Simulation summary

With PBE, we obtain for the (10-10) surface plane of HfTa2C3 (P-3m1, #164) (11.1 Å thick film) a surface formation energy of 3.6 J/m2.
Calculations on the Bi(Ti) defect in a sheet of ZrTiP2Cl2 (1 of 6 replaced) with PBEsol (remark: doubtful) yield an IP of 5.5 eV.
In the lab, bulk PbSe (halite, Fm-3m) shows a band gap of 0.26 eV (298 K). With HSE06, we obtain for the (110) surface plane of rock-salt PbSe (Fm-3m, #225) (8.8 Å thick film) a theoretical band-gap energy of 1.8 eV.
Calculations on the (010) surface of FePdNi (Imm2) (5.3 Å film) with LDA yield an electron work function of 4.9 eV.
Calculations on the neutral V(Cd) defect in Ti4CdAlC2 (P-6m2, #187) (supercell size: 32 atoms, reference: pure elements) with PBEsol yield an energy of formation of 1.8 eV.
In the lab, SiO2 (phase not stated) shows a mean surface energy of 0.287 J/m². With PBEsol+D3(BJ), we obtain for the (100) surface plane of rutile-type SiO2 (6.3 Å thick film) (remark: doubtful: it includes the strain energy of another functional's geometry) a surface formation energy of 1.7 J/m2.
Calculations on Mn2P2As3Cl3 (P31m, #157) with vdW-DF-cx yield a total magnetic moment per atom of 0.9 μB per atom.
Calculations on SnGeSi2O8 (C2) with PBEsol yield an avg. distance from Sn to its 4 NNs of 1.945 Å and an avg. distance from Ge to its 4 NNs of 1.742 Å.
With SevenNet-l3i5+D3(BJ) (machine-learned potential), we obtain for a sheet of HfSSe (R3m) (4 layers) a cleavage energy Ecl of 0.4 J/m2.
With PBE, we obtain for C substituting for N (next to 6 Hf) in Hf3Zr2N5 (C2/m) (1 in 15) (remark: doubtful) a substitution energy of 0.9 eV.
With WC, we obtain for the Pd(Pt) defect in CoPtNi (P4/nmm, #129) (25% Pd doping) a near-Fermi-level density of states (DOS, window half-width ≈ 0.4 eV) of 1.239 states/eV per atom, a spin polarization near EF of -54.63 %, a net magnetic moment of the simulation cell (spin only) of 10.73 μB and a highest spin magnetic moment among all atomic sites of 1.758 μB.
Calculations on a 2D form of Fe4Se3S with MACE-MPA-0 (machine-learned potential) (remark: doubtful: the cell and its end members may not have kept one structure) yield a ΔE_mix vs. isostructural 2D FeS and 2D FeSe of 7.986 meV/atom.
With r2SCAN, we obtain for the (0001) surface plane of hexagonal CrSi2 (8.4 Å thick film) an average nearest-neighbor distance ⟨dNN⟩ of 2.387 Å, a film thickness measured between the outermost atomic centers of 6.406 Å and a shortest interatomic distance d_min of 2.333 Å.
Calculations on the (11-20) surface plane of In2CS (R3m, #160) (3.8 Å thick film) with PBEsol yield a theoretical lowest direct bandgap of 1.530 eV.
With LDA, we obtain for the (11-20) surface plane of TaMoCN (P3m1, #156) (8.8 Å thick film) (remark: doubtful) a near-Fermi-level density of states (DOS, window half-width ≈ 0.2 eV) of 0.371 states/eV per atom.
With PW91, we obtain for the Au(Pd) defect in pyrite PdSe2 (1 of 8 replaced) a near-Fermi-level density of states (DOS, window half-width ≈ 0.4 eV) of 0.563 states/eV per atom.